First-principles data

amorphous oxide of Ga and Zn in the atomic ratio 1:1, O atom (neighbours Ga at 1.87 Å (which has 4 O), Ga at 1.89 Å (3 O), Zn at 1.94 Å (4 O); 3.09 Å from the defect) at an O vacancy (charge +1; the missing O was bonded to 2 Ga and 1 Zn; nearest metals Ga at 1.8 Å, Zn at 2.5 Å, Ga at 2.7 Å, Zn at 3.6 Å and Ga at 3.7 Å)
functional: HSE06 on r²SCAN geometries
remark: not checked against measurements; a learned potential made the glass; this form is never the stable one in HSE06
isotropic ¹⁷O hyperfine coupling: -74.9 MHz
principal ¹⁷O hyperfine value (smallest in size): -65.5 MHz
principal ¹⁷O hyperfine value (middle in size): -66.1 MHz
principal ¹⁷O hyperfine value (largest in size): -93.2 MHz

an O vacancy with added 2 H near the interface of amorphous SiO2 on amorphous InGaZnO4, 5.6 Å into the amorphous SiO2 from interface 1
functional: HSE
remark: one site in one model
net spin moment (charge state +2): 0.00 μB